Crystal & Symmetry & System & Theory & Result \\
\hline
PdCuSn$_{4}$ & Fmmm & Cu$_{\mathrm{Sn}}^{×}$ defect, 24-atom cell & r²SCAN & DOS within ~0.4 eV of E$_{F}$ 0.396 states/eV per atom \\
Sc$_{3}$P$_{2}$ & Pnma & - & PBEsol & DOS within ~0.4 eV of E$_{F}$ 0.753 states/eV per atom \\
skutterudite BaPt$_{4}$Ge$_{12}$ & - & Ag$_{\mathrm{Pt}}$ defect, 1 in 8 & r²SCAN & a-axis length 8.744 Å; average distance from the dopant site to its 6 nearest neighbors 2.654 Å; change in average atomic volume 0.862 % \\
Hf$_{3}$Zr$_{9}$Mo$_{3}$C$_{14}$F & Cm & - & HSE06 & DOS within ~0.4 eV of E$_{F}$ 0.206 states/eV per atom \\